We ran PET-OMat-S (machine-learned potential) on a (11-20)-oriented Cu1 Ni1 Ru2 surface (R-3m) (5.2 Å thin film) and found that its γ_surf is 2.27 J/m^2.